AM05 run on hexagonal Mo3Cr3ZrP4 in P-6m2, No. 187 (remark: doubtful: it includes the strain energy of another functional's geometry) finished: E_mix (ref. ZrCr6P4 and ZrMo6P4, both P-6m2) = 63.51 meV/atom
AM05 run on orthorhombic Mo5CrZrP4 in Amm2, No. 38 (remark: doubtful: it includes the strain energy of another functional's geometry) finished: E_mix (ref. ZrCr6P4 and ZrMo6P4, both P-6m2) = 19.88 meV/atom